tin-oxo resist model compound Sn(CH₃)(OH)₂-OSn(OH)₂CH₃ undergoing Sn–O cleavage by HF in aqueous medium, 3 additional explicit water molecules, 1 M etchant, pathway in which the metal first binds the incoming group
functional: ωB97M-V/C-PCM//B3LYP-D4
remark: this method missed its lab check; includes the metal's uptake of water; the metal may hold too few waters; forms with a further bridge, which can be much lower, were left out
Gibbs free energy of the reactant complex relative to the separated reactants at 25 °C: -25.3 kJ mol⁻¹
ΔG_TS1 relative to the sum of the isolated reactants (Sn–F bond making, T = 25 °C): -13.2 kJ mol⁻¹
intermediate free energy referenced to the free reactants (bond not yet broken, entering group other than water bonded to the metal, 25 °C): -60.7 kJ mol⁻¹
Gibbs free energy of TS2 (Sn–O bond cleavage) relative to the separated reactants at 25 °C: -33.1 kJ mol⁻¹
G_rel of the product complex (25 °C, reference: infinitely separated reactants): -42.0 kJ mol⁻¹

Pca2₁ HfO₂ with La on 6.25% and W on 3.12% of the cation sites, relaxed lattice parameters and positions (zero stress), one Hf₂₉La₂WO₆₄ SQS, no configurational averaging
functional: hybrid DFT (HSE06)
remark: not checked against measurements
BH: 185 GPa
G_VRH: 102 GPa

gaseous SnMe(NH2)2, name: diamido(methyl)tin
functional: binary-encounter-Bethe (BEB) theory on Hartree-Fock orbitals with an ωB97M-V threshold
remark: this method missed its lab check
maximum total electron ionization cross section σ_max: 12.2 Å²

Ir(111) with a quarter monolayer of O adsorbed at fcc hollows in a (2×2) pattern, I atom (bonded to Ti, and to 3 Ir of the surface; one of 2 alike) of intact adsorbed TiI4, adsorption density 0.98 nm⁻²
functional: PBEsol ΔSCF on r2SCAN+rVV10 geometries
remark: its lab check passed, but had no case like this; at best metastable, as a reacted form is lower; a bond of the surface opens
I 3d5/2 binding energy (referenced to the Fermi level, calibrated to one measured line): 619.81 eV

an extra Mo atom in amorphous ZrSiO4, charge +1, Fermi level at mid-gap, mean over cells' lowest sites
functional: DD-PBE0 on r2SCAN geometries
remark: not checked against measurements; a learned potential made the glass
E_sol (ref. free Mo atom): -3.11 eV

rhombohedral LaAlO₃ in #167, complex of a silicon dopant on an aluminum site and hydrogen at an interstitial site, charge-state-specific ground-state geometry
functional: hybrid DFT (HSE06)
remark: rough, as the host's stress is far from linear; not checked against measurements
hydrostatic strain-induced shift in formation energy for charge state q = 0 at ΔV/V = -1.5%: 66 meV
hydrostatic strain-induced shift in formation energy for charge state q = 0 at ΔV/V = +1.5%: -75 meV
ΔE_form (+2% biaxial strain, (001) plane, q = 0): -274 meV
ΔE_form (-1% strain, uniaxial stress ∥ [100], q = 0, most stable orientation): -77 meV

gas-phase protolysis Ru(Me-amd)2(CO)2 + HCl → Ru(Me-amd)Cl(CO)2 + HMe-amd, HMe-amd: N,N'-dimethylacetamidine, Me-amd: N,N'-dimethylacetamidinate
functional: ωB97X-D3(BJ)
entropy of the singlet transition state for step 2 of 2 relative to the separated reactants at 298 K and 1 bar: -167.6 J/(mol K)
ZPE(TS) − ΣZPE(separated reactants) for step 2 of 2 on the singlet path: 16.8 kJ mol⁻¹

amorphous Si3N4 with 4.3 NH2 and 4.3 NH per nm², etch step (*N)3Si(NH2) + HF(g) + HF(g) → (*N)3SiF + HF(g) + NH3(g) (HF replacing NH2, with a second HF as the proton's relay), at one SiN₄ unit with initial-state Si–N distances of 1.73, 1.73, 1.79 and 1.79 Å, lateral cell area 1.16 nm²
functional: transition-state theory on HSE06-D3(BJ)//r2SCAN+rVV10
remark: r2SCAN+rVV10 missed its lab check on barriers; a higher saddle may lie on the way; its edge-sharing tetrahedra may be unusually reactive; one patch of a glass that a learned potential made; one site of one small amorphous model; the saddle covers only a later part of the step; the surface is metastable, as it has a lower form
log10 k (k in s⁻¹) at 25 °C, starting from the adsorbed state: -1.5
log10 k (k in s⁻¹) at 250 °C, starting from the adsorbed state: 4.4
log10 k (k in s⁻¹) at 600 °C, starting from the adsorbed state: 7.6

m-HfO₂, complex of a calcium dopant on a hafnium site and copper at an interstitial site, charge 0, spin 1/2, about C1 symmetry, nucleus: Hf with 7 O at 2.05 to 2.22 Å and 1 Cu at 2.58 Å, 2.58 Å from the atom with the most spin
functional: DD-PBE0 on HSE06 geometries
integrated spin magnetization in the atom's Voronoi volume: -0.005 electrons

AuAl2 in Fm-3m, Hf on Al's site, rich limits set by the pure elements or spontaneous vacancies, ignoring other compounds
functional: DFT (r2SCAN)
remark: not checked against measurements
Hf impurity formation energy in the Au-rich limit, referenced to bulk Hf: -0.07 eV
Hf impurity formation energy in the Al-rich limit, referenced to bulk Hf: 0.65 eV

TaC in #225, sodium dopant on a tantalum site
functional: optB86b-vdW on r2SCAN geometries
remark: not checked against measurements
Na impurity formation energy, referenced to bulk Na and bulk Ta: 3.13 eV

one Ge interstitial in hydrogenated amorphous silicon carbide, a-SiC:H, at 42% H, charge state q = 0, lowest-energy site per supercell, averaged over supercells
functional: HSE06 on r2SCAN geometries
remark: not checked against measurements; the glass is a bond-switching model
E_sol (ref. free Ge atom): -2.64 eV

amorphous Ga-Zn-O with Ga:Zn = 2:1, Ga atom (bonded to 4 O; 3.94 Å from the defect) at interstitial H (charge +1; as a hydroxyl; nearest metals Ga at 2.3 Å, Zn at 2.5 Å, Zn at 2.5 Å, Ga at 2.9 Å and Ga at 3.1 Å)
functional: LAK on r2SCAN geometries
remark: such values missed their lab check; a learned potential made the glass
C_Q (e²qQ/h) of ⁷¹Ga: 11.0 MHz

amorphous In-Ga oxide (In:Ga = 2:1), Ga atom (neighbours O at 1.87, 1.90, 1.93 and 2.06 Å; H at 1.75 Å; nearest metal In at 3.17 Å; 1.75 Å from the defect) at an O vacancy holding two H (charge +2; as one H on metal and a hydroxyl; the missing O was bonded to 1 In and 2 Ga; nearest metals Ga at 1.8 Å, Ga at 2.0 Å, In at 2.6 Å, In at 3.3 Å and In at 3.3 Å)
functional: LAK on r2SCAN geometries
remark: such values missed their lab check; a learned potential made the glass; includes a lasting rearrangement of the glass
C_Q (e²qQ/h) of ⁷¹Ga: 23.4 MHz
EFG asymmetry parameter η: 0.64

a single Sn adatom at a B step (with a triangular microfacet) of Rh(111)
functional: DFT (PBEsol)
remark: the same calculation in r2SCAN+rVV10 missed its lab check on metal adatoms
adsorption energy at the step foot, relative to the free atom (negative = bound): -5.861 eV

RuTi in #221, vacancy-mediated niobium diffusion, Ti-site substitutional–vacancy pair, vacancy also on the Ti site
functional: RPBE on r2SCAN geometries
remark: not checked against measurements
solute–vacancy binding energy (positive = attractive): 0.17 eV

ZrN in Fm-3m, Sb migration by the vacancy mechanism, on N's site, paired with a vacancy of N
functional: RPBE on r2SCAN geometries
remark: the same calculation in r2SCAN missed its lab check
extrinsic diffusion activation energy (fixed vacancy concentration): 2.66 eV

the reaction Si2Cl6* → SiCl2SiCl3* + Cl* on Si-terminated IrSi(011) (axes b < a < c) precovered with 7.6 Si per nm², 1.57 nm² cell
functional: r2SCAN+rVV10//rev-vdW-DF2
remark: the same calculation in rev-vdW-DF2 missed its lab check on clean surfaces' barriers; it binds differently on the clean surface
transition-state energy relative to that on the clean surface, both referenced to the gas phase: -0.46 eV

gaseous Ru(PF3)3, name: tris(trifluorophosphine)ruthenium
functional: binary-encounter-Bethe (BEB) theory on G0W0 levels//ωB97X-D3(BJ)
remark: not checked against measurements; a ground state's spin is unsure
⟨σ_ion v⟩ for Maxwellian electrons at kT_e = 2 eV: 6.1e-16 m³/s
⟨σ_ion v⟩ for Maxwellian electrons at kT_e = 3 eV: 4.1e-15 m³/s
⟨σ_ion v⟩ for Maxwellian electrons at kT_e = 5 eV: 2.5e-14 m³/s
⟨σ_ion v⟩ for Maxwellian electrons at kT_e = 10 eV: 1.3e-13 m³/s

amorphous In-Ga-Zn-O (In:Ga:Zn = 10:1:1), O atom (bonded to 3 In at 2.06 to 2.12 Å) (the higher in coupling of 2 such), undefected host, quenched structure no. 6
functional: DFT (r2SCAN)
remark: such values missed their lab check; a learned potential made the glass
¹⁷O quadrupolar coupling constant C_Q: 4.81 MHz
EFG asymmetry parameter η: 0.86

Si(001)-(2×1) with SB steps having rebonded edges and H passivation away from the reaction site, reaction Br* + H* → HBr(g) (recombinative desorption) at the two atoms of the upper terrace's last dimer (Si-Br and Si-H), lateral cell area of 4.73 nm²
functional: RPBE//r2SCAN+rVV10
remark: not checked against measurements; a structure isn't fully relaxed
reaction energy to the separated products: 2.53 eV

aq. reaction producing SiF₄ + SbH₃ from HF + SiF₃(SbH₂), pure water as a continuum only, non-dissociated solutes at 1 mol/L
functional: ωB97M-V/C-PCM//B3LYP-D4
remark: checked against only a few measurements
change in Gibbs energy on reaction at 25 °C: -104.3 kJ mol⁻¹

NO/NiAl(100) adlayer system with Al termination, lateral cell area: 1.0 nm²
functional: optB88-vdW//rev-vdW-DF2
remark: not checked against measurements
average adsorption energy per adsorbate at a coverage of 1.0 nm⁻² (negative if bound): -4.13 eV
average adsorption energy per adsorbate at a coverage of 3.0 nm⁻² (negative if bound): -3.99 eV
average adsorption energy per adsorbate at a coverage of 6.0 nm⁻² (negative if bound): -3.91 eV

HF₂⁻-induced cleavage of the Si-C bond of SiF₃-C₆H₅ in water (cluster model of an as-deposited or plasma-treated low-k film), 3 extra explicit H2O, [etchant] = 1 M, associative pathway
functional: LC-ωPBE-D3(BJ)/SMD//B3LYP-D4
remark: this method missed its lab check; no saddle was found, so a constrained structure stands in for it
ΔG_TS1 relative to the sum of the isolated reactants (Si–F bond making, T = 25 °C): 33.6 kJ mol⁻¹